| Formula | Symmetry | System | Method | Average nearest-neighbor distance [Å] | Slab thickness between the outermost nuclei [Å] | Minimum distance between any two atoms [Å] |
|---|---|---|---|---|---|---|
| CaPtAl (10-10) | P-62m | film 11.8 angstroms in thickness | DFT (r2SCAN) | 2.692 | 10.98 | 2.512 |